Calculated properties

| formula | system | method | remark | ¹⁷O NMR quadrupolar coupling parameter C_Q [MHz] | electric field gradient asymmetry parameter |
|---|---|---|---|---|---|
| low-density amorphous InGaZnO4 (5.53 g/cm³) | O atom (bonded to 2 In and 1 Zn; to 2 In, 1 Ga and 1 Zn without the defect; 1.74 Å from the defect) at interstitial H (charge -1; as a hydroxyl; nearest metals In at 2.5 Å, Ga at 2.6 Å, In at 2.8 Å, In at 2.8 Å and Zn at 2.9 Å) | r²SCAN | such values missed their lab check; a learned potential made the glass; it may ionize in a larger cell; metals trap two of the electrons, and in HSE06 such forms are almost never as stable as charge +1 | 3.33 | 0.85 |